Simulation summary

Within PBEsol on r2SCAN+rVV10 geometries, a wurtzite Al₀.₆₇Sc₀.₃₃N(0001) thin-film capacitor with its top and bottom Mo(110) electrodes shorted together (8 cation planes thick, ordered alloy with zigzag chains of the rarer cation, bcc Mo strained to fit the film, abrupt single-domain model, with 2/3 N added for each outermost cation at its top interface, at the top electrode) (remark: the same calculation in r2SCAN+rVV10 missed its lab check; an electrode reconstructed; includes any change in the interface's bonding) is found to have a change in the electron barrier on polarization switching (pointing away from the electrode minus toward it) of 0.11 eV.
Within transition-state theory on ωB97M(2)//PBE0-D3(BJ), the gas-phase reaction TiCl4 + SiH4 → TiHCl3 + SiH3Cl (remark: not checked against measurements) is found to have a log10 of the rate per molecule in s⁻¹ under 100 Pa of the co-reactant (200 °C) of -10.5, a log10 of the rate per molecule in s⁻¹ under 100 Pa of the co-reactant (300 °C) of -8.0 and a log10 of the rate per molecule in s⁻¹ under 100 Pa of the co-reactant (400 °C) of -6.2.